Computed values

| Crystal | Symmetry | Case | Theory | Remark | Result | experiment |
|---|---|---|---|---|---|---|
| Cs2Co3ZrF12 | R-3m | - | DFT (r2SCAN) | - | net magnetic moment μ 0.17 μ_B/atom | - |
| In3PAs2 | P3m1, #156 | -1% uniaxial strain along [0001] | DFT-PBE | - | lattice constant a 4.332 Å; lattice parameter c 10.49 Å; theoretical density 5.119 g cm⁻³; nearest-neighbor distance averaged over all atoms 2.624 Å; d_min(As–first shell) 2.657 Å; largest As–ligand distance in the first coordination shell 2.665 Å | - |
| In2PAs | R3m | - | DFT-PBE | doubtful: it includes the strain energy of another functional's geometry | formation energy per atom -0.18 eV/atom | - |
| Cu2RhPt | P3m1, #156 | - | DFT-PBE | - | formation energy per atom 0.03 eV/atom | - |
| YScAlN3 | P3m1, #156 | - | GW (G0W0@PBE) | - | calculated electronic band gap 1.03 eV | - |
| BeMn2GeO4 | C2221, #20 | - | DFT (r2SCAN) | - | calculated band gap on the k-point mesh, which may exceed the true gap (0 if below 0.1 eV) 1.82 eV | - |
| YbMn2SbBi | P3m1, #156 | +0.8% uniaxial strain along [0001] | MACE-MPA-0 (machine-learned potential) | - | energy relative to the unstrained structure 0.207 meV/atom; uniaxial stress σ (positive in tension) 0.320 GPa | - |
| BiSb3SeTe5 | R3m, #160 | - | MACE-MPA-0+D3(BJ) (machine-learned potential) | - | cell volume per atom 31.2 Å³ per atom | - |
| NbTaCSi | R3m, #160 | - | DFT-PBE | - | cell volume per atom 14.2 Å³ per atom | - |
| GaBNP | P3m1, #156 | - | DFT (r2SCAN) | without LO-TO splitting | ω_max(Γ) 868 cm^-1 | - |
| CdHgZnTe3 | P3m1, #156 | - | DFT-PBEsol | - | incompressibility 43 GPa | - |
| CoPd | Pm | - | MEAM (force field) | - | cell volume per atom 13.1 Å³ per atom | - |
| NaMnAs | P4/nmm | - | PET-OMat-S (machine-learned potential) | - | polycrystalline shear modulus in the Voigt-Reuss-Hill approximation 27.38 GPa; Hill-averaged Young's modulus 66.66 GPa; VRH Poisson's ratio 0.217; polycrystalline longitudinal sound velocity 4.085 km s⁻¹; polycrystalline shear wave velocity 2.455 km s⁻¹; Debye temperature ΘD from the average sound velocity 305.0 K | - |
| InGaNSb | R3m, #160 | +1.6% biaxial strain in the (0001) plane | DFT-PBE | - | average DOS within approximately ±0.2 eV of the Fermi level 0.207 states/eV per atom | - |
| Pd3Ni4 | R-3m, #166 | spins alternating (11-20) planes | DFT-PBE | - | theoretical density 10.13 g cm⁻³; nearest-neighbor distance averaged over all atoms 2.529 Å | - |
| K2PdF4 | I4/mmm | - | DFT-PBE | - | theoretical density 3.458 g cm⁻³; nearest-neighbor distance averaged over all atoms 2.273 Å; lattice constant a 4.372 Å; lattice parameter c 13.10 Å; Pd-site bond length averaged over the 6 nearest neighbours 2.162 Å | - |
| ZrGeSi2O8 | P2/m | +1% biaxial strain in the (100) plane | DFT (r2SCAN) | - | electron effective mass 0.71 m_e | - |
| K2TiF6 | P-3m1, #164 | +3% shear strain between [11-20] and [1-100] | DFT-PBEsol | doubtful | direction-averaged hole mass mh (harmonic mean) 5.633 m_e | - |
| IrPtGeSi | Pm, #6 | - | DFT-PBE | - | lattice constant a 5.541 Å; b lattice parameter 3.639 Å; lattice parameter c 6.213 Å; theoretical density 12.94 g cm⁻³; nearest-neighbor distance averaged over all atoms 2.439 Å; cell angle beta (conventional cell) 90.04 degrees | - |
| Sb2Te2Se | - | free-standing 2D crystal | DFT-PBEsol | - | EA 4.15 eV | - |
| alpha-Ge | - | - | DFT-PBE | - | polycrystalline shear modulus in the Voigt-Reuss-Hill approximation 43.81 GPa; Hill-averaged Young's modulus 105.9 GPa; elastic stiffness coefficient c11 104.6 GPa; elastic stiffness coefficient c12 38.67 GPa; elastic stiffness coefficient c44 53.03 GPa | shear modulus 56.6 GPa (diamond, isotropic polycrystal average), Young's modulus 131.6 GPa (isotropic aggregate from single-crystal data), C11 128.4 GPa (single crystal), C12 49.4 GPa (298 K), C44 68.16 GPa |
| Zr2Ni2ZnGe | Amm2 | +2% uniaxial strain along [010] | DFT-PBE | - | largest Zr–ligand distance in the first coordination shell 3.357 Å; ⟨ε⊥⟩ -0.516 % | - |
| L12 Pd3Fe | Pm-3m, #221 | +1.2% biaxial strain in the (001) plane | PET-OMat-S (machine-learned potential) | - | energy relative to the unstrained structure 2.214 meV/atom; average in-plane stress (tensile positive) 1.962 GPa | - |
| Li2Fe3TeO8 | P63mc, #186 | +1.5% biaxial strain in the (0001) plane | DFT-PBE | - | cell volume per atom 11.1 Å³ per atom | - |
| ZrSi5C6 | P3m1, #156 | - | DFT-PBEsol | - | cell volume per atom 11.2 Å³ per atom | - |
| W6Ir5Pt | Pmm2, #25 | at 10 GPa | DFT-PBE | - | cell volume per atom 14.7 Å³ per atom | - |
| ordered Nb0.5Ta0.5Mo | Fm-3m, #225 | - | PET-MAD-S 1.6 (machine-learned potential) | - | polycrystalline longitudinal sound velocity 4.738 km s⁻¹; polycrystalline shear wave velocity 2.527 km s⁻¹; Debye temperature ΘD from the average sound velocity 328.1 K | - |
| K4Mg2Ni6Au | R-3m, #166 | - | DFT-PBE | - | formation energy per atom 0.43 eV/atom | - |
| RePtSb | F-43m | on the lattice of MnPtSb | DFT (LDA) | - | net magnetic moment μ 0.21 μ_B/atom | - |
| cubic perovskite AgMgF3 | - | - | DFT-PBEsol | - | theoretical density 5.226 g cm⁻³; nearest-neighbor distance averaged over all atoms 2.121 Å; lattice constant a 3.917 Å; Ag-site bond length averaged over the 12 nearest neighbours 2.770 Å | a = 3.918 Å (cubic perovskite) |
| AsCu3 | Pm-3m, #221 | - | DFT-PBEsol | - | formation energy per atom 0.03 eV/atom | AsCu3 (phase not stated): formation enthalpy -11.715 kJ/mol (298.15 K) |
| Ga5SbP4As2 | Cm, #8 | - | PET-OMat-S (machine-learned potential) | - | cell volume per atom 23.1 Å³ per atom | - |